- Y2WO6 (C2/m, No. 12): GGA-PBEsol average distance from the Y site to the atoms in its nearest-neighbour shell 2.371 Å
- Y3Te2S2 (C2/m, No. 12): GGA-PBEsol (remark: doubtful: a label or description may not fit the structure that was computed) average distance from the Y site to the atoms in its nearest-neighbour shell 2.815 Å
- Y3CoC4 (C2/m, No. 12): r²SCAN average distance from the Y site to the atoms in its nearest-neighbour shell 2.799 Å